Mg₄Mn₃Ga₃ (space group Cmcm, #63) by r2SCAN → volume 17.6 Å³/atom
Nb₄V₃Mn₁₁ (space group P4/mmm, #123) by r2SCAN+DMFT at 600 K with a fixed double counting → magnetic ions' share of the states at the poorer edge of the gap by DMFT, taken as 0 if there is no gap or a wide band sets it 0.00 %